- Pd2InTi in P4/mmm: HSE06 theoretical bandgap energy 0.00 eV
- Sc6AlSnC2 in Fm-3m: TM theoretical bandgap energy 0.00 eV